Computed values

- Cd4S3Te [Cm], -1% uniaxial strain along [100]: DFT-PBEsol volume 26.8 Å³/atom
- Zn$_{3}$AuLa$_{2}$ [Pmm2]: HSE03 calculated band gap 0.00 eV
- ReCoB2 [Amm2]: DFT-PBEsol bulk modulus 346 GPa
- TiPtAu [P4/nmm]: DFT-PBEsol bulk modulus 200 GPa
- ordered NaCd$_{0.5}$Zn$_{0.5}$F$_{3}$ [Fm$\bar{3}$m]: DFT-r2SCAN lowest optical phonon at the zone centre (negative if imaginary) -140.6 cm⁻¹
- ordered Cs$_{0.5}$Rb$_{0.5}$LiTe [P4mm]: PET-OMat-S (machine-learned potential) lowest optical phonon at the zone centre (negative if imaginary) 51.59 cm⁻¹
- InAsS [P2$_{1}$/m], +0.8% [100] uniaxial strain: BEEF-vdW energy relative to the unstrained cell 0.043 meV/atom, uniaxial stress, positive in tension 0.101 GPa
- WReSSe3 [Pmn21]: DFT (LDA) volume 18.7 Å³/atom
- Ta$_{2}$Cr$_{2}$C$_{3}$ [C2/m]: DFT-HSE06 lowest optical phonon at the zone centre (negative if imaginary) 139.4 cm⁻¹
- Ba$_{4}$PN [P2/m]: DFT-PBEsol density of states within about 0.2 eV of the Fermi level 0.700 states/eV per atom, shear modulus (Hill average) 5.33 GPa, Young's modulus (Hill average) 14.36 GPa, Drude plasma energy (mean over directions) 1.726 eV, resistivity times mean free path, ρλ (mean over directions) 44.97 10⁻¹⁶ Ω m², Poisson's ratio (Hill average) 0.347
- Zn$_{6}$S$_{3}$Se$_{2}$Te [P3m1]: SevenNet-l3i5+D3(BJ) (machine-learned potential) volume 22.0 Å³/atom
- ordered MnHgSe$_{0.5}$Te$_{1.5}$ [P3m1]: rev-vdW-DF2 (remark: not the ground state; doubtful: it includes the strain energy of another functional's geometry) formation energy 0.01 eV/atom
- NiCo$_{3}$Rh$_{2}$Ti$_{2}$ [Fmmm], -1.2% [001] uniaxial strain: HISS volume 11.9 Å³/atom
- GaAlPBi [P$\bar{4}$m2]: PET-OMAD-S (machine-learned potential) elastic constant C44 31.50 GPa, Poisson's ratio (Hill average) 0.318, longitudinal speed of sound in a polycrystal 3.995 km/s, transverse speed of sound in a polycrystal 2.065 km/s, elastic Debye temperature 234.2 K
- Hg$_{4}$Mg$_{2}$Se$_{5}$Te [P3m1]: PET-OMat-S (machine-learned potential) lowest optical phonon at the zone centre (negative if imaginary) 16.27 cm⁻¹
- ordered Ti$_{0.5}$Hf$_{0.5}$WN$_{2}$ [Pmm2]: MACE-MPA-0 (machine-learned potential) formation energy -0.83 eV/atom
- ZnCdMgSe$_{3}$ [R3m]: HSEsol calculated smallest direct gap 2.084 eV, hole mass (harmonic mean over directions) 0.379 m_e, shear modulus (Hill average) 19.02 GPa, Young's modulus (Hill average) 51.32 GPa, elastic constant C11 82.45 GPa, elastic constant C12 44.56 GPa
- ordered Co$_{2}$AsPSe$_{0.5}$S$_{1.5}$ [P1]: DFT (LDA) (remark: doubtful: it includes the strain energy of another functional's geometry) formation energy -0.67 eV/atom
- β-barium hexafluorozirconate, -1.5% (001) biaxial strain: DFT-PBEsol calculated band gap 6.54 eV
- CdMnS2 [Pmm2]: DFT-PBEsol (remark: not the ground state) lowest optical phonon at the zone centre (negative if imaginary) 36.78 cm⁻¹
- PdNa$_{2}$H$_{6}$ [Fm$\bar{3}$m]: PET-MAD-S 1.6 (machine-learned potential) shear modulus (Hill average) 20.56 GPa, Young's modulus (Hill average) 47.18 GPa, elastic constant C11 47.76 GPa, elastic constant C12 9.60 GPa, elastic constant C44 21.61 GPa, Poisson's ratio (Hill average) 0.148
- PbCdTeO$_{6}$ [P312]: DFT-HSE06 formation energy -0.94 eV/atom
- W$_{2}$NiCoP$_{4}$ [P$\bar{3}$m1]: r2SCAN+rVV10 volume 13.1 Å³/atom
- ordered Mg$_{0.5}$Cd$_{0.25}$Hg$_{0.25}$Te [P3m1], (0001) plane strained biaxially by +2%, remaining dimensions unchanged: DD-r2SCANH calculated band gap 1.25 eV